gaseous SiMe(NHMe), name: methyl(methylamido)silicon by G0W0@ωB97X-D3(BJ)//ωB97X-D3(BJ) → ionization energy of occupied level 7, counted from the highest, degenerate levels grouped 15.2 eV, ionization energy of occupied level 8, counted from the highest, degenerate levels grouped 15.7 eV, ionization energy of occupied level 9, counted from the highest, degenerate levels grouped 17.4 eV
gaseous MoCl5(py), name: pentachloro(pyridine)molybdenum by G0W0@ωB97X-D3(BJ)//ωB97X-D3(BJ) (remark: not checked against measurements) → ionization energy of occupied level 7, counted from the highest, degenerate levels grouped 11.3 eV, ionization energy of occupied level 8, counted from the highest, degenerate levels grouped 11.5 eV, ionization energy of occupied level 9, counted from the highest, degenerate levels grouped 12.3 eV, ionization energy of occupied level 10, counted from the highest, degenerate levels grouped 12.4 eV, ionization energy of occupied level 11, counted from the highest, degenerate levels grouped 12.6 eV, ionization energy of occupied level 12, counted from the highest, degenerate levels grouped 13.1 eV
gaseous Mo(acac), name: (acetylacetonato)molybdenum by G0W0@ωB97X-D3(BJ)//ωB97X-D3(BJ) (remark: not checked against measurements; a ground state's spin is unsure) → ionization energy of occupied level 7, counted from the highest, degenerate levels grouped 10.5 eV, ionization energy of occupied level 8, counted from the highest, degenerate levels grouped 11.2 eV, ionization energy of occupied level 9, counted from the highest, degenerate levels grouped 11.6 eV, ionization energy of occupied level 10, counted from the highest, degenerate levels grouped 12.7 eV, ionization energy of occupied level 11, counted from the highest, degenerate levels grouped 13.3 eV, ionization energy of occupied level 12, counted from the highest, degenerate levels grouped 13.8 eV
gaseous AsFBr2, name: dibromofluoroarsine by G0W0@ωB97X-D3(BJ)//ωB97X-D3(BJ) → ionization energy of occupied level 7, counted from the highest, degenerate levels grouped 15.9 eV, ionization energy of occupied level 8, counted from the highest, degenerate levels grouped 16.1 eV
gaseous SiHFClBr, name: bromochlorofluorosilane by G0W0@ωB97X-D3(BJ)//ωB97X-D3(BJ) → ionization energy of occupied level 7, counted from the highest, degenerate levels grouped 16.9 eV, ionization energy of occupied level 8, counted from the highest, degenerate levels grouped 19.4 eV
gaseous FeOBr, name: bromooxoiron by G0W0@ωB97X-D3(BJ)//ωB97X-D3(BJ) (remark: not checked against measurements) → ionization energy of occupied level 7, counted from the highest, degenerate levels grouped 12.2 eV, ionization energy of occupied level 8, counted from the highest, degenerate levels grouped 13.4 eV, ionization energy of occupied level 9, counted from the highest, degenerate levels grouped 15.9 eV, ionization energy of occupied level 10, counted from the highest, degenerate levels grouped 15.9 eV, ionization energy of occupied level 11, counted from the highest, degenerate levels grouped 16.2 eV, ionization energy of occupied level 12, counted from the highest, degenerate levels grouped 23.8 eV
gaseous EtCHO, name: propanal by G0W0@ωB97X-D3(BJ)//ωB97X-D3(BJ) → ionization energy of occupied level 7, counted from the highest, degenerate levels grouped 16.3 eV, ionization energy of occupied level 8, counted from the highest, degenerate levels grouped 16.9 eV, ionization energy of occupied level 9, counted from the highest, degenerate levels grouped 19.1 eV
gaseous Sb(OH), name: hydroxoantimony by G0W0@ωB97X-D3(BJ)//ωB97X-D3(BJ) (remark: not checked against measurements) → ionization energy of occupied level 7, counted from the highest, degenerate levels grouped 14.4 eV, ionization energy of occupied level 8, counted from the highest, degenerate levels grouped 15.5 eV, ionization energy of occupied level 9, counted from the highest, degenerate levels grouped 17.6 eV, ionization energy of occupied level 10, counted from the highest, degenerate levels grouped 18.3 eV, ionization energy of occupied level 11, counted from the highest, degenerate levels grouped 30.5 eV
gaseous RuOF3, name: trifluorooxoruthenium by G0W0@ωB97X-D3(BJ)//ωB97X-D3(BJ) (remark: not checked against measurements) → ionization energy of occupied level 7, counted from the highest, degenerate levels grouped 15.8 eV, ionization energy of occupied level 8, counted from the highest, degenerate levels grouped 16.7 eV, ionization energy of occupied level 9, counted from the highest, degenerate levels grouped 17.2 eV, ionization energy of occupied level 10, counted from the highest, degenerate levels grouped 17.5 eV, ionization energy of occupied level 11, counted from the highest, degenerate levels grouped 17.7 eV, ionization energy of occupied level 12, counted from the highest, degenerate levels grouped 18.0 eV
gaseous La(OH)3, name: trihydroxolanthanum by G0W0@ωB97X-D3(BJ)//ωB97X-D3(BJ) (remark: not checked against measurements) → ionization energy of occupied level 7, counted from the highest, degenerate levels grouped 25.6 eV, ionization energy of occupied level 8, counted from the highest, degenerate levels grouped 28.8 eV, ionization energy of occupied level 9, counted from the highest, degenerate levels grouped 29.5 eV
gaseous CoCl2(py), name: dichloro(pyridine)cobalt by G0W0@ωB97X-D3(BJ)//ωB97X-D3(BJ) (remark: not checked against measurements) → ionization energy of occupied level 7, counted from the highest, degenerate levels grouped 10.9 eV, ionization energy of occupied level 8, counted from the highest, degenerate levels grouped 10.9 eV, ionization energy of occupied level 9, counted from the highest, degenerate levels grouped 11.0 eV, ionization energy of occupied level 10, counted from the highest, degenerate levels grouped 11.3 eV, ionization energy of occupied level 11, counted from the highest, degenerate levels grouped 11.4 eV, ionization energy of occupied level 12, counted from the highest, degenerate levels grouped 11.4 eV
gaseous Re(O)H, name: hydridooxorhenium by G0W0@ωB97X-D3(BJ)//ωB97X-D3(BJ) (remark: not checked against measurements; a ground state's spin is unsure) → ionization energy of occupied level 7, counted from the highest, degenerate levels grouped 13.9 eV, ionization energy of occupied level 8, counted from the highest, degenerate levels grouped 14.0 eV, ionization energy of occupied level 9, counted from the highest, degenerate levels grouped 14.4 eV, ionization energy of occupied level 10, counted from the highest, degenerate levels grouped 14.7 eV, ionization energy of occupied level 11, counted from the highest, degenerate levels grouped 29.1 eV
gaseous RuH2(CO)2, name: dicarbonyldihydridoruthenium by G0W0@ωB97X-D3(BJ)//ωB97X-D3(BJ) (remark: not checked against measurements) → ionization energy of occupied level 7, counted from the highest, degenerate levels grouped 16.2 eV, ionization energy of occupied level 8, counted from the highest, degenerate levels grouped 18.8 eV, ionization energy of occupied level 9, counted from the highest, degenerate levels grouped 19.1 eV, ionization energy of occupied level 10, counted from the highest, degenerate levels grouped 34.8 eV
gaseous CrCp(CO)2(NO), name: dicarbonyl(cyclopentadienyl)(nitrosyl)chromium by G0W0@ωB97X-D3(BJ)//ωB97X-D3(BJ) (remark: not checked against measurements) → ionization energy of occupied level 7, counted from the highest, degenerate levels grouped 14.3 eV, ionization energy of occupied level 8, counted from the highest, degenerate levels grouped 14.4 eV, ionization energy of occupied level 9, counted from the highest, degenerate levels grouped 15.3 eV, ionization energy of occupied level 10, counted from the highest, degenerate levels grouped 15.7 eV, ionization energy of occupied level 11, counted from the highest, degenerate levels grouped 16.6 eV, ionization energy of occupied level 12, counted from the highest, degenerate levels grouped 18.1 eV
gaseous Mo(CO)2(PH3), name: dicarbonyl(phosphine)molybdenum by G0W0@ωB97X-D3(BJ)//ωB97X-D3(BJ) (remark: not checked against measurements) → ionization energy of occupied level 7, counted from the highest, degenerate levels grouped 13.9 eV, ionization energy of occupied level 8, counted from the highest, degenerate levels grouped 14.2 eV, ionization energy of occupied level 9, counted from the highest, degenerate levels grouped 14.2 eV, ionization energy of occupied level 10, counted from the highest, degenerate levels grouped 14.6 eV, ionization energy of occupied level 11, counted from the highest, degenerate levels grouped 17.3 eV, ionization energy of occupied level 12, counted from the highest, degenerate levels grouped 21.2 eV
gaseous GeCl3(OH), name: trichloro(hydroxy)germane by G0W0@ωB97X-D3(BJ)//ωB97X-D3(BJ) → ionization energy of occupied level 7, counted from the highest, degenerate levels grouped 14.9 eV, ionization energy of occupied level 8, counted from the highest, degenerate levels grouped 15.0 eV, ionization energy of occupied level 9, counted from the highest, degenerate levels grouped 17.0 eV, ionization energy of occupied level 10, counted from the highest, degenerate levels grouped 19.4 eV
gaseous TiCl2(OH)2, name: dichlorodihydroxotitanium by G0W0@ωB97X-D3(BJ)//ωB97X-D3(BJ) (remark: not checked against measurements) → ionization energy of occupied level 7, counted from the highest, degenerate levels grouped 13.2 eV, ionization energy of occupied level 8, counted from the highest, degenerate levels grouped 13.5 eV, ionization energy of occupied level 9, counted from the highest, degenerate levels grouped 13.8 eV, ionization energy of occupied level 10, counted from the highest, degenerate levels grouped 17.8 eV, ionization energy of occupied level 11, counted from the highest, degenerate levels grouped 24.2 eV, ionization energy of occupied level 12, counted from the highest, degenerate levels grouped 31.2 eV
gaseous OCH3, name: methoxy radical by G0W0@ωB97X-D3(BJ)//ωB97X-D3(BJ) (remark: not checked against measurements) → ionization energy of occupied level 7, counted from the highest, degenerate levels grouped 16.4 eV, ionization energy of occupied level 8, counted from the highest, degenerate levels grouped 17.1 eV, ionization energy of occupied level 9, counted from the highest, degenerate levels grouped 22.1 eV, ionization energy of occupied level 10, counted from the highest, degenerate levels grouped 22.7 eV, ionization energy of occupied level 11, counted from the highest, degenerate levels grouped 30.8 eV, ionization energy of occupied level 12, counted from the highest, degenerate levels grouped 32.4 eV
gaseous AlH2(OH2), name: aquadihydridoaluminium by G0W0@ωB97X-D3(BJ)//ωB97X-D3(BJ) (remark: not checked against measurements) → ionization energy of occupied level 7, counted from the highest, degenerate levels grouped 17.8 eV, ionization energy of occupied level 8, counted from the highest, degenerate levels grouped 21.2 eV, ionization energy of occupied level 9, counted from the highest, degenerate levels grouped 34.8 eV
gaseous WOBr4, name: tetrabromooxotungsten by G0W0@ωB97X-D3(BJ)//ωB97X-D3(BJ) (remark: not checked against measurements) → ionization energy of occupied level 7, counted from the highest, degenerate levels grouped 13.8 eV, ionization energy of occupied level 8, counted from the highest, degenerate levels grouped 14.3 eV, ionization energy of occupied level 9, counted from the highest, degenerate levels grouped 15.0 eV, ionization energy of occupied level 10, counted from the highest, degenerate levels grouped 15.1 eV, ionization energy of occupied level 11, counted from the highest, degenerate levels grouped 24.2 eV, ionization energy of occupied level 12, counted from the highest, degenerate levels grouped 24.8 eV
gaseous In(OiPr)2, name: diisopropoxoindium by G0W0@ωB97X-D3(BJ)//ωB97X-D3(BJ) (remark: not checked against measurements) → ionization energy of occupied level 7, counted from the highest, degenerate levels grouped 11.1 eV, ionization energy of occupied level 8, counted from the highest, degenerate levels grouped 12.7 eV, ionization energy of occupied level 9, counted from the highest, degenerate levels grouped 12.7 eV, ionization energy of occupied level 10, counted from the highest, degenerate levels grouped 13.0 eV, ionization energy of occupied level 11, counted from the highest, degenerate levels grouped 13.9 eV, ionization energy of occupied level 12, counted from the highest, degenerate levels grouped 13.9 eV
gaseous CoOCl2, name: dichlorooxocobalt by G0W0@ωB97X-D3(BJ)//ωB97X-D3(BJ) (remark: not checked against measurements) → ionization energy of occupied level 7, counted from the highest, degenerate levels grouped 12.3 eV, ionization energy of occupied level 8, counted from the highest, degenerate levels grouped 12.5 eV, ionization energy of occupied level 9, counted from the highest, degenerate levels grouped 12.7 eV, ionization energy of occupied level 10, counted from the highest, degenerate levels grouped 13.2 eV, ionization energy of occupied level 11, counted from the highest, degenerate levels grouped 13.3 eV, ionization energy of occupied level 12, counted from the highest, degenerate levels grouped 13.5 eV
gaseous CFClBr, name: bromochlorofluoromethyl radical by G0W0@ωB97X-D3(BJ)//ωB97X-D3(BJ) (remark: not checked against measurements) → ionization energy of occupied level 7, counted from the highest, degenerate levels grouped 14.3 eV, ionization energy of occupied level 8, counted from the highest, degenerate levels grouped 17.0 eV, ionization energy of occupied level 9, counted from the highest, degenerate levels grouped 17.8 eV, ionization energy of occupied level 10, counted from the highest, degenerate levels grouped 18.0 eV, ionization energy of occupied level 11, counted from the highest, degenerate levels grouped 18.2 eV, ionization energy of occupied level 12, counted from the highest, degenerate levels grouped 21.3 eV
gaseous WO2(OiPr)2, name: diisopropoxodioxotungsten by G0W0@ωB97X-D3(BJ)//ωB97X-D3(BJ) (remark: not checked against measurements) → ionization energy of occupied level 7, counted from the highest, degenerate levels grouped 13.3 eV, ionization energy of occupied level 8, counted from the highest, degenerate levels grouped 13.4 eV, ionization energy of occupied level 9, counted from the highest, degenerate levels grouped 13.8 eV, ionization energy of occupied level 10, counted from the highest, degenerate levels grouped 13.9 eV, ionization energy of occupied level 11, counted from the highest, degenerate levels grouped 14.2 eV, ionization energy of occupied level 12, counted from the highest, degenerate levels grouped 14.3 eV